Computed values

non-spin-polarized r2SCAN+rVV10//rev-vdW-DF2 run on CCCHCO* → CCHCC* + O* on Ir(100) (remark: the same calculation in rev-vdW-DF2 missed its lab check; these minima needn't be the lowest) finished: ΔE‡_fwd relative to the local minimum adjoining the TS on the reactant side = 0.801 eV, reverse activation energy relative to the adjacent product-side local minimum = 0.725 eV
G₀W₀@r2SCAN + r2SCAN relaxation energies run on yttrium aluminum garnet (Y₃Al₅O₁₂), Y-site Re (Re_Y) (remark: spin-orbit coupling matters here, and is left out; less sure for a partly filled d or f shell; the host's gap may be too narrow; not converged with the cell's size; not checked against measurements) finished: E(0/1+) - E_VBM = 4.54 eV
DFT-PBEsol run on amorphous InGaZnO₄ with 6.9 OH/nm², band of the symmetric Si-Cl stretch of Cl bonded to Si (mixed with the skeletal bend at Si bonded to two Cl, O and Si; the 3rd highest in wavenumber of 3 such; one mode per cell) at the reacting site before the step O-H* + O-Si(SiCl3)Cl2* → (O)2Si(SiCl3)Cl* + HCl (earlier: Si2Cl6 binds at O-H and loses Cl as HCl; SiCl3 = trichlorosilyl), 1.2 nm² cell (remark: not checked against measurements; one small patch, and a learned potential made the glass; rough, from few k-points) finished: infrared band strength per cell, summed over the two in-plane axes = 13 km/mol
DFT-r2SCAN run on polar orthorhombic (Pca21) ZrO₂ with Zn on 3.12% of the cation sites and compensating vacancies on 1.56% of the O sites, clamped to the polar phase's (111) plane at +2% biaxial strain, in its own lowest orientation, one quasi-random Zr31ZnO63 cell (remark: not checked against measurements) finished: total energy relative to the ferroelectric orthorhombic (Pca2_1) film = 0.0 meV per formula unit
harmonic transition-state theory on RPBE//rev-vdW-DF2 run on the reaction CH3CH2OH* → CH3CH2O* + H* on Mo(110) precovered with 10.7 O per nm², 1.12 nm² cell (remark: the layer has a lower arrangement that the search missed) finished: decadic logarithm of the forward rate coefficient in s⁻¹ at 200 °C = 5.8, decadic logarithm of the forward rate coefficient in s⁻¹ at 300 °C = 7.0, decadic logarithm of the forward rate coefficient in s⁻¹ at 400 °C = 7.9
PBEsol on r2SCAN geometries run on cubic IrAl in Pm-3m, Ir-site Pd (Pd_Ir) (remark: not checked against measurements) finished: heat of solution of palladium (references: bulk Pd and bulk Ir) = 0.33 eV
PBEsol ΔSCF on r2SCAN geometries run on cubic In₂O₃, complex of In-site Al and In-site W (Al_In–W_In), charge +3, on the In site with 6 O at 2.13 to 2.23 Å, atom: O with 1 Al at 2.00 Å, 1 W at 2.09 Å, 2 In at 2.33 to 2.40 Å and 1 O at 2.55 Å, 2.0 Å from the defect (remark: such values missed their lab check) finished: O 1s core-level binding energy shift from the defect-free crystal = 1.26 eV
HISS run on diamond (C), substitutional Tc dopant (Tc_C), net spin 1 μB at charge 0 and 0 μB at charge -1 (remark: this method missed its lab check) finished: E(1-/0) - E_VBM = 3.45 eV, E_CBM - E(1-/0) = 2.57 eV
DFT-HSE06 run on O vacancy with added 2 H near the interface of SiO2 on the polar faces of 4H-SiC, 0.7 Å into the amorphous SiO2 from interface 2, the C face, (000-1), of 4H-SiC against SiO2 (remark: one site in one model; the passivant doesn't stay bonded at the defect; its depth differs with its charge) finished: net spin magnetic moment in charge state +2 = 0.00 μB
rev-vdW-DF2 run on cluster of 5 Mg atoms on the bare InP(110) surface, lowest form found, unreacted with the surface (remark: the same calculation in r2SCAN+rVV10 missed its lab check; a larger cell may hold a lower, longer shape; the flat form isn't level) finished: E/atom above the bulk metal = -0.03 eV, Eb = (E_slab + n E_atom − E_cluster/slab)/n = 1.40 eV, energy to split into supported clusters of 3 and 2 atoms = 0.05 eV
r2SCAN+rVV10//rev-vdW-DF2 run on reaction 3/4 Co(s) + N2O(g) → 1/4 Co3O4(s) + N2(g) (remark: not checked against measurements) finished: electronic reaction energy ΔEr = -2.92 eV, ΔrG at 200 °C, pi = 1 bar for every gas = -2.85 eV, ΔrG at 300 °C, pi = 1 bar for every gas = -2.83 eV, ΔrG at 400 °C, pi = 1 bar for every gas = -2.81 eV
ωB97M-V//ωB97X-D3(BJ) run on the product complex of the gas-phase protolysis Nb((CH3)3CN)(N(CH3)2)3 + (CH3)2NNH2 → Nb(CH3N(CH3)NH)((CH3)3CN)(N(CH3)2)2 + HN(CH3)2, singlet (remark: not checked against measurements) finished: ΔH_298 with respect to the isolated reactants = -64.1 kJ/mol
DFT-r2SCAN run on molybdenite (MoS₂) in P6₃/mmc, complex of S-site C and S-site Cl (C_S–Cl_S), 2H polytype, at the measured lattice, charge 0, C3v symmetry, local vibrational mode: the highest of 2, 2-fold degenerate finished: harmonic frequency = 611 cm-1, wavenumber ν̃ in the harmonic approximation from the smaller displacement set of the XC functional comparison = 614 cm-1, harmonic LVM frequency (defect carbon as ¹³C instead of ¹²C) = 588 cm-1
B3LYP-D4/C-PCM run on the fifth intermediate in the aqueous cleavage of the Si-N bond of Si(OSiH3)(NH2)2-NHSiH3 (a cluster model of silicon oxynitride) by H2F3⁻, 3 further explicit waters, etchant at 1 mol/L, associative path; at this point: adduct finished: Si–N distance to the leaving group = 2.012 Å
r2SCAN+rVV10 run on YF₃(010) slab with one more YF₃ unit, added Y atom (originally bonded to 6 F) carrying 3 hfac (the surface has 3 F fewer), 1.66 nm² cell finished: net Bader charge on the Y atom = 2.36 e, combined Bader charge of the ligands = -2.39 e, outward relaxation of the Y atom = 0.04 Å, length of the shortest bond between Y and a surface atom = 2.23 Å, residual coordination number of the Y atom to the surface = 3
DFT-r2SCAN run on amorphous phase of In-Ga-Zn-O with 3:2:1 cation stoichiometry, O atom (bonded to 1 In, 1 Ga and 1 Zn; 3.81 Å from the defect) at interstitial H (charge -1; as a hydroxyl; nearest metals In at 2.4 Å, Zn at 2.4 Å, In at 2.5 Å, Ga at 2.6 Å and In at 3.1 Å) (remark: such values missed their lab check; a learned potential made the glass; metals trap two of the electrons, and in HSE06 such forms are almost never as stable as charge +1) finished: ¹⁷O quadrupole coupling C_Q (eQV_zz/h) = 5.33 MHz, electric field gradient asymmetry parameter = 0.26
HSE06 on r2SCAN geometries run on amorphous phase of In-Ga-Zn-O with 10:1:1 cation stoichiometry, In atom (bonded to 6 O; 3.88 Å from the defect) at an O vacancy (charge 0; the missing O was bonded to 4 In; nearest metals In at 1.7 Å, In at 2.0 Å, In at 2.5 Å, In at 2.9 Å and Zn at 3.7 Å) (remark: such values missed their lab check, which had only other elements; a learned potential made the glass) finished: quadrupole coupling constant C_Q of ¹¹⁵In = -242 MHz
r2SCAN+rVV10 run on t-phase Hf₀.₂₅Zr₀.₇₅O₂ (space group P42/nmc) with 6.25 cation% Ti, stress-free, one quasi-random Zr23Hf7Ti2O64 cell (remark: the cell is held, and may deform if free) finished: effective polar optical phonon frequency = 193 cm-1
PBE0-D3(BJ)//ωB97X-D3(BJ) run on the gas-phase dissociative electron attachment e⁻ + CrO2H(NMe2) → Cr(O)H(NMe2) + O⁻ (remark: not checked against measurements; the double hybrid and the other functionals disagree) finished: thermochemical reaction threshold ΔE(0 K) = 3.51 eV
LAK on r2SCAN geometries run on amorphous phase of In-Ga-Zn-O with 1:3:6 cation stoichiometry, O atom (bonded to 1 In, 1 Ga and 2 Zn; 3.97 Å from the defect) at interstitial H (charge -1; as H on metal; nearest metals Zn at 1.6 Å, Zn at 1.8 Å, Zn at 2.6 Å, Ga at 2.9 Å and Ga at 3.4 Å) (remark: such values missed their lab check; a learned potential made the glass; usually not the lowest form at this charge; includes a lasting rearrangement of the glass) finished: ¹⁷O quadrupole coupling C_Q (eQV_zz/h) = 4.11 MHz
rev-vdW-DF2 run on Br loss from adsorbed ScBr₃ to give ScBr₂* and Br* on the Al/Sc termination of Al₃Sc(111) after preadsorption of 10.3 H atoms nm⁻², 1.16 nm² cell (remark: this method missed its lab check on clean surfaces' barriers; the barrier may be too high, as the path starts above the reactants' lowest state; no saddle was found on the path) finished: top of the proposed energy profile, referenced to the adsorbed reactant = 1.02 eV, maximum energy along the proposed reaction path, relative to the gas-phase reactant = -1.56 eV, adsorbate-induced change in the proposed pathway's maximum energy with respect to the clean surface (gas reference) = 0.86 eV
BEEF-vdW on rev-vdW-DF2 geometries run on unmodified gold (111), ordered monolayer of the carboxylic acid C7HF5O2 (R-COOH → RCOO* + ½ H2, R = pentafluorophenyl), 3.43 molecules per nm², 2 per cell (remark: not checked against measurements; without the herringbone reconstruction) finished: grafting energy per molecule from the vapour onto the ungrafted surface (favourable when negative) = 0.19 eV, bare-substrate work function = 5.38 eV
LAK on r2SCAN geometries run on amorphous ternary oxide containing gallium and zinc in a mole ratio of 1 to 1, O atom (bonded to 2 Ga and 1 Zn; 3.99 Å from the defect) at interstitial H (charge -1; as H on metal; nearest metals Ga at 1.5 Å, Zn at 2.1 Å, Ga at 2.7 Å, Zn at 2.9 Å and Ga at 3.1 Å) (remark: such values missed their lab check; a learned potential made the glass; usually not the lowest form at this charge) finished: ¹⁷O quadrupole coupling C_Q (eQV_zz/h) = 5.26 MHz
DFT-HSE06 run on hexagonal GeO₂, interstitial Ti atom (Tiᵢ), in the lowest form on its migration path (remark: not checked against measurements) finished: lowest principal elastic dipole moment at charge +2 and EF = Ev (positive sign: defect expands the lattice) = 0.2 eV, second-largest principal value of the elastic dipole tensor Pij at q = +2 with the Fermi level at the valence band edge (positive sign for expansion) = 5.0 eV, highest principal component of the elastic dipole tensor, P_max (charge state +2, Fermi level at the valence band maximum, positive for expansion of the host) = 7.4 eV